When the reaction Rh(CH2CHCH2)3(g) + 1/2 [Al(N(CH3)2)3]2(g) → RhAl(s) + 3 CH3CHCH2(g) + 3 HCN(g) + 3 CH4(g) is calculated with rev-vdW-DF2 (remark: this method missed its lab check, putting depositions too far uphill), the reaction energy from total electronic energies is 1.53 eV, the Gibbs reaction energy at 200 °C, all gases at 1 bar each is -4.87 eV, the Gibbs reaction energy at 300 °C, all gases at 1 bar each is -6.07 eV and the Gibbs reaction energy at 400 °C, all gases at 1 bar each is -7.27 eV.
We ran rev-vdW-DF2 on *CH2OH → *CHOH + *H on the Co/Si-terminated CoSi2(110) facet (remark: this method missed its lab check) and found that its barrier height from the adsorbed reactant to the transition state is 0.73 eV.
When an O atom (bonded to 1 In and 3 Zn; 2.67 Å from the defect) (the higher in coupling of 2 such) at an O vacancy holding one H (charge -1; as H on metal; the missing O was bonded to 4 Zn; nearest metals Zn at 1.5 Å, Zn at 1.7 Å, In at 2.1 Å, Zn at 2.7 Å and Zn at 3.3 Å) in amorphous 1:1:4 indium-gallium-zinc oxide is calculated with LAK on r²SCAN geometries (remark: such values missed their lab check; a learned potential made the glass; it may ionize in a larger cell; metals trap two of the electrons, and in HSE06 such forms are almost never as stable as charge +1), the oxygen-17 quadrupolar coupling C_Q is 2.64 MHz.
When gaseous RhClBr2 (name: dibromochlororhodium) is calculated with r²SCAN-D4//ωB97X-D3(BJ) (remark: not checked against measurements; a ground state's spin is unsure; the ion may have a lower form), the first adiabatic ionization energy is 8.99 eV.